First-principles data

When the reaction Ru(EtCp)2 → Ru(EtCp)* + EtCp* (Ru(EtCp)2 = bis(ethylcyclopentadienyl)ruthenium) at a full inhibitor layer of bis(dimethylamino)dimethylsilane (bound by SiMe2(NMe2)2 → SiC4H12N* + C2H6N*; 1.3 per nm²) on bare W(110) (1.48 nm² cell, gas at 10 Pa) is calculated with transition-state theory on rev-vdW-DF2//r2SCAN+rVV10 (remark: not checked against measurements; from a constrained structure, not a true saddle; the inhibitors move aside, over an unknown barrier; with estimated vibrations), the lg(k/s⁻¹) for the reaction starting from the adsorbed state, 250 °C is -10.8.
When the reaction [C4H9S]* + HfCl4 → Cl* + [C4H9S]HfCl3 at a full inhibitor layer of butanethiol (bound by BuSH + OH* → C4H9S* + H2O; 3.3 per nm²), less one molecule per cell, on amorphous HfO<sub>2</sub> with 6.7 OH per 100 Å² of surface (surface cell area 1.19 nm², p = 10 Pa) is calculated with transition-state theory on ωB97M-V//r2SCAN+rVV10 (remark: not checked against measurements; from a constrained structure, not a true saddle; one patch of a glass that a learned potential made; the constraint may raise the top; with estimated vibrations), the lg(k/s⁻¹) for the reaction starting from the adsorbed state, 250 °C is 6.8.
We ran transition-state theory on optB88-vdW//r2SCAN+rVV10 on the reaction [C8H20NSi]* + HfCp(NMe2)3 → NMe2* + [C8H20NSi]Hf(C5H5)(NMe2)2* (HfCp(NMe2)3 = (cyclopentadienyl)tris(dimethylamido)hafnium) at a full inhibitor layer of butyl(dimethylamino)dimethylsilane (bound by SiMe2(nBu)(NMe2) → SiC8H20N* + ½ H2; 1.3 per nm²), less one molecule per cell, on pristine Cu(111) (surface cell area 1.48 nm², p = 10 Pa) (remark: not checked against measurements; from a constrained structure, not a true saddle; with estimated vibrations) and found that its lg(k/s⁻¹) for the reaction starting from the adsorbed state, 250 °C is -13.6.
When the reaction H2 → H* + H* on pristine Mo(110) (surface cell area 1.12 nm², p = 10 Pa) is calculated with transition-state theory on optB88-vdW//r2SCAN+rVV10 (remark: r2SCAN+rVV10 missed its lab check on barriers), the lg(k/s⁻¹) for the reaction starting from the adsorbed state, 250 °C is 12.7, the log10(k_−1/s⁻¹) for the reverse step at 250 °C is 4.1 and the log10 of the reactive sticking coefficient at 250 °C is 0.0.
When the reaction [C4H7O]* + Ru(dmbd)(CO)3 → [C4H7O]Ru(dmbd)(CO)2* + CO (Ru(dmbd)(CO)3 = tricarbonyl(2,3-dimethylbutadiene)ruthenium) at a full inhibitor layer of butanal (bound by butanal → C4H7O* + ½ H2; 3.8 per nm²) on pristine Ru(0001) (surface cell area 1.57 nm², p = 10 Pa) is calculated with transition-state theory on optB88-vdW//r2SCAN+rVV10 (remark: not checked against measurements; from a constrained structure, not a true saddle; the constraint may raise the top; the products lie above the transition state; with estimated vibrations), the lg(k/s⁻¹) for the reaction starting from the adsorbed state, 250 °C is -10.3.
When the reaction O-H* + Ru(cymene)(chd) → O-Ru(chd)(cymene·H)* (Ru(cymene)(chd) = (1,3-cyclohexadiene)(p-cymene)ruthenium) at a full inhibitor layer of bis(dimethylamino)dimethylsilane (bound by SiMe2(NMe2)2 + H* → SiC4H12N* + C2H7N; 2.1 per nm²), less one molecule per cell, on amorphous SiO<sub>2</sub> with 4.1 OH per 100 Å² of surface (surface cell area 1.45 nm², p = 10 Pa) is calculated with transition-state theory on optB88-vdW//r2SCAN+rVV10 (remark: not checked against measurements; one patch of a glass that a learned potential made; the reference layer relaxed to a lower form; the slab has a lower form; with estimated vibrations), the lg(k/s⁻¹) for the reaction starting from the adsorbed state, 250 °C is -4.2.
When the reaction Mo(PhEt)2 → Mo(PhEt)* + PhEt* (Mo(PhEt)2 = bis(ethylbenzene)molybdenum) at a full inhibitor layer of pyridine (bound by pyridine → C5H4N* + ½ H2; 4.5 per nm²) on TiN(100) (clean surface) (surface cell area 1.78 nm², p = 10 Pa) is calculated with transition-state theory on rev-vdW-DF2//r2SCAN+rVV10 (remark: not checked against measurements; from a constrained structure, not a true saddle; its electronic state is in doubt; with estimated vibrations), the lg(k/s⁻¹) for the reaction starting from the adsorbed state, 250 °C is -69.6.
When the reaction O-[C4H12NSi]* + HfCl4 → O-HfCl3* + [C4H12NSi]Cl* at a full inhibitor layer of (dimethylamino)trimethylsilane (bound by SiMe3(NMe2) → SiC4H12N* + CH3*; 0.9 per nm²) on bare amorphous Al<sub>2</sub>O<sub>3</sub> substrate (surface cell area 1.11 nm², p = 10 Pa) is calculated with transition-state theory on rev-vdW-DF2//r2SCAN+rVV10 (remark: not checked against measurements; from a constrained structure, not a true saddle; one patch of a glass that a learned potential made; with estimated vibrations), the lg(k/s⁻¹) for the reaction starting from the adsorbed state, 250 °C is -10.1.
When the reaction [C2H5O]* + Hf(NMe2)4 → NMe2* + [C2H5O]Hf(NMe2)3 (Hf(NMe2)4 = tetrakis(dimethylamido)hafnium) at a full inhibitor layer of ethanol (bound by EtOH + OH* → C2H5O* + H2O; 5.6 per nm²), less one molecule per cell, on Cu2O(100) with 5.6 bridging OH per nm² (a model of copper's native oxide) (1.43 nm² cell, gas at 10 Pa) is calculated with transition-state theory on rev-vdW-DF2//r2SCAN+rVV10 (remark: not checked against measurements; from a constrained structure, not a true saddle; with estimated vibrations), the lg(k/s⁻¹) for the reaction starting from the adsorbed state, 250 °C is -17.5.
When the reaction RuCpEt(CO)2 → Ru(C5H5)Et(CO)* + CO (RuCpEt(CO)2 = dicarbonyl(cyclopentadienyl)(ethyl)ruthenium) at a full inhibitor layer of acetylacetone (enol) (bound by Hacac + NH2* → C5H7O2* + NH3; 3.4 per nm²) on a-Si<sub>3</sub>N<sub>4</sub> with an areal density of 4.3 per nm² for NH<sub>2</sub> and 4.3 per nm² for NH (surface cell area 1.16 nm², p = 10 Pa) is calculated with transition-state theory on rev-vdW-DF2//r2SCAN+rVV10 (remark: not checked against measurements; a structure isn't fully relaxed; from a constrained structure, not a true saddle; its edge-sharing tetrahedra may be unusually reactive; one patch of a glass that a learned potential made; the slab has a lower form; with estimated vibrations), the lg(k/s⁻¹) for the reaction starting from the adsorbed state, 250 °C is -60.4.
We ran transition-state theory on rev-vdW-DF2//r2SCAN+rVV10 on the reaction PCl3 → PCl2* + Cl* (opening one of the surface's Si-Si bonds) on H-terminated Si(100)-(2×1), one H per surface dimer atom (surface cell area 1.18 nm², p = 10 Pa) (remark: this method missed its lab check on sticking probabilities; with estimated vibrations) and found that its lg(k/s⁻¹) for the reaction starting from the adsorbed state, 250 °C is -2.4.
When the reaction Ru(EtCp)2 → C14H17Ru* + H* (by C-H scission; Ru(EtCp)2 = bis(ethylcyclopentadienyl)ruthenium) at a full inhibitor layer of (dimethylamino)trimethylsilane (bound by SiMe3(NMe2) → SiC5H14N* + ½ H2; 2.0 per nm²), less one molecule per cell, on pristine Co(0001) (surface cell area 1.47 nm², p = 10 Pa) is calculated with transition-state theory on optB88-vdW//r2SCAN+rVV10 (remark: not checked against measurements; the top may be a constrained point on the way into the layer; with estimated vibrations), the lg(k/s⁻¹) for the reaction starting from the adsorbed state, 250 °C is 2.1.
We ran transition-state theory on rev-vdW-DF2//r2SCAN+rVV10 on the reaction O-H* + Hf(NMe2)4 → O-Hf(NMe2)3* + HNMe2 (Hf(NMe2)4 = tetrakis(dimethylamido)hafnium) at a full inhibitor layer of butylphosphonic acid (bound by BuPO3H2 + OH* → PC4H10O3* + H2O; 4.7 per nm²), less one molecule per cell, on amorphous Ta<sub>2</sub>O<sub>5</sub> with 4.7 OH per 100 Å² of surface (surface cell area 1.27 nm², p = 10 Pa) (remark: not checked against measurements; a lower path may exist; from a constrained structure, not a true saddle; one patch of a glass that a learned potential made; the reference layer relaxed to a lower form; the slab has a lower form; with estimated vibrations) and found that its lg(k/s⁻¹) for the reaction starting from the adsorbed state, 250 °C is -39.6.